Computed values

crystal	system	theory	remark	result
substitutional N on the Ge site at the NiGe(101)/Ge(111) interface	0.9×10¹⁴ atoms/cm²	r2SCAN	another sort of site lies lower; an idealized interface; this method failed its lab check	energy of segregation from the germanium interior to the interface -2.11 eV; dopant energy at the interface relative to that in bulk NiGe -1.84 eV
O as an interstitial at the interface of Er3Si5(11-21) on Si(001)	1.69×10¹⁴ per cm²	HSE06	an idealized interface; the same calculation in r2SCAN failed its lab check	energy of segregation from the silicon interior to the interface -1.81 eV; dopant energy at the interface relative to that in bulk Er3Si5 -0.97 eV; energy to move the dopant from the silicon interior to the Er3Si5 interior -0.84 eV